Computed values

Within r²SCAN+rVV10, bis(ethylbenzene)molybdenum adsorbed on a-Si₃N₄ with 4.3 F/nm² and 4.3 NH/nm² (surface cell area 1.16 nm²) (remark: crowded by its periodic images; one patch of a glass that a learned potential made; the slab has a lower form) is found to have a closest H···F contact, H of the molecule to F of the surface of 2.20 Å and a net Bader charge of the adsorbed molecule of 0.04 e.